crystal & symmetry & system & method & result \\
\hline
TiCu2Al & Fm-3m & +1.6% biaxial strain in the (001) plane & GGA-PBEsol & lowest optical phonon at the zone centre (negative if imaginary) 139.1 cm⁻¹ \\
SrSnF6 & R-3 & - & r2SCAN+SOC & calculated smallest direct gap 6.199 eV \\